## CoNi3Si2 [Pmc21], Sb substituting for Si (next to 4 Co and 6 Ni), 1 in 8
LDA results
remark: doubtful: it includes the strain energy of another functional's geometry
substitution energy E$_{sub}$: 2.45 eV